Crystal, Symmetry, System, Theory, Remark, Result
reaction of MoCl₄ with Si₂Cl₆ to form Mo(SiCl₃)Cl₃ and SiCl₄ in the gas phase, -, -, PW6B95-D3(BJ)//ωB97X-D3(BJ), not checked against measurements, "activation enthalpy at 298 K (from separated reactants, triplet path) 148.5 kJ/mol"
monoclinic ZrO₂, -, "titanium–vacancy complex (Ti_Zr–V_O), ground-state structure at each charge state q", r²SCAN, not checked against measurements, "relaxation volume (charge +2, Fermi level at the valence band top) -5.9 Å³; relaxation volume (charge +2, Fermi level at the conduction band bottom) -5.6 Å³; slope of the formation energy with tensile biaxial strain in the (001) plane (charge +2, Fermi level at the valence band top) 124 meV/%; slope of the formation energy with tensile strain under uniaxial stress along [100] (charge +2, Fermi level at the valence band top) 65 meV/%"
CoFe, "Pm3̄m, cubic", pure shear stress on the (110) plane in the [11̄1] direction, RPBE, -, true shear stress (at 1.4% shear strain) 0.93 GPa; true shear stress (at 3.5% shear strain) 2.37 GPa; true shear stress (at 7% shear strain) 4.59 GPa; true shear stress (at 10.5% shear strain) 6.48 GPa; true shear stress (at 14% shear strain) 7.87 GPa; true shear stress (at 17.5% shear strain) 8.47 GPa
the reaction Mo(OH)Cl4* → MoCl4* + OH* on Si-terminated Mo5Si3(110), -, -, harmonic transition-state theory on rev-vdW-DF2, this method missed its lab check on barriers; a bond is so stretched that an adsorbate may be little more than its pieces, "log10 of the backward rate constant in s⁻¹ (300 °C, per site at unit coverages) 6.4"
HfZrO₄, "Pc, monoclinic", "fluorine–lanthanum complex (F_O–La_Zr), polar orthorhombic phase, Hf and Zr in alternate (001) planes, charge +1, spin 1/2, on the O site with 2 Hf and 1 Zr at a mean 2.11 Å, about C1 symmetry, nucleus: O with 2 Zr at 2.03 to 2.18 Å and 1 Hf at 2.14 Å, 4.55 Å from the atom with the most spin", PBEsol on HSE06 geometries, "a lower, rearranged state exists", isotropic ¹⁷O hyperfine coupling a -1.74 MHz; axial ¹⁷O hyperfine coupling b (A∥ = a + 2b) -5.11 MHz; quadrupole coupling eQVzz/h of ¹⁷O 0.97 MHz; net spin on the atom (in its Voronoi cell) 0.032 electrons
amorphous In-Zn oxide (In:Zn = 1:5), -, "O atom (bonded to 2 In and 2 Zn; 3.91 Å from the defect) at interstitial H (charge -1; as a hydroxyl; nearest metals Zn at 2.4 Å, Zn at 2.5 Å, Zn at 2.7 Å, Zn at 2.8 Å and In at 2.8 Å)", r²SCAN, "not checked against measurements; a learned potential made the glass; it may ionize in a larger cell; metals trap two of the electrons, and in HSE06 such forms are almost never as stable as charge +1; includes a lasting rearrangement of the glass; without the cell's charged background, about 0.2 eV higher per unit of positive charge; with the core hole its sign may differ", initial-state O 1s binding-energy shift (relative to its element's mean in the defect-free film) 0.31 eV; initial-state O 1s binding-energy shift (relative to the same atom without the defect) 0.02 eV
clean Ti(0001), -, "C atom (in C6H12NSi2; bonded to H and Si, and to 3 Ti of the surface; one of 3 alike) of reacted SiMe3(NHSiMe3) (split into C6H12NSi2 (on Ti) and 7 × H (on Ti)), coverage 0.84 × 10¹⁴ cm⁻²", PBEsol ΔSCF on r²SCAN+rVV10 geometries, "its lab check passed, but had no case like this; other products may be lower", "core-level C 1s binding energy (from the Fermi level, calibrated to one measured line) 282.56 eV"
CaF₂, "Fm3̄m, cubic", "lanthanum at an interstitial site, in the lowest-lying minimum on its diffusion path", HSE06, not checked against measurements, "relaxation volume (charge +3, Fermi level at the valence band top) 41.9 Å³; relaxation volume (charge +3, Fermi level at the conduction band bottom) 78.4 Å³"
"Na-doped CdTe (F-43m, 4.5×10²⁰ cm⁻³, 3.12% of Cd sites substituted)", -, "neutral dopants in a periodic supercell, lattice constants fixed at the undoped r2SCAN+rVV10 values, without SOC", r²SCAN, not checked against measurements, "dopant scattering potential for holes (rms matrix element times cell volume, between states 0.48 Å⁻¹ apart and 0.18 eV from the band edge) 43 eV Å³"
second transition state in the aqueous cleavage of the Si-N bond of Si(SiH3)3-NHSiH3 (a cluster model of silicon-rich nitride) by acid hydrolysis with H3O⁺, -, "3 further explicit waters, etchant at 1 mol/L, associative path; at this point: Si-N breaks and H transfer", B3LYP-D4/C-PCM, -, Si-N distance (bond to the leaving group) 2.804 Å; magnitude of the imaginary frequency 554 cm-1
single O₂ molecule on freestanding graphene with a pore formed by removing one six-carbon ring and capping each of the 6 edge atoms with one H, -, physisorbed, r²SCAN+rVV10, -, distance of its centre of mass from the sheet's mid-plane 2.32 Å; lateral distance of its centre of mass from the defect's centre 0.55 Å; acute angle between the molecule's axis and the sheet's normal 68 degrees; Bader charge of the molecule -0.03 e; shortest distance from the molecule's O to the sheet's H 2.71 Å; shortest distance from the molecule's O to the sheet's C 3.19 Å
B4 ZnO, -, "nickel-on-zinc substitution, charge 0, spin 1, about Cs symmetry, nucleus: Zn with 4 O at 1.97 to 1.98 Å, 3.28 Å from the atom with the most spin, mean of 2 alike", HSE06, "rough, as it's sensitive to the k-mesh; the isotropic part lacks core polarization", isotropic ⁶⁷Zn hyperfine coupling a -0.95 MHz; axial ⁶⁷Zn hyperfine coupling b (A∥ = a + 2b) 0.13 MHz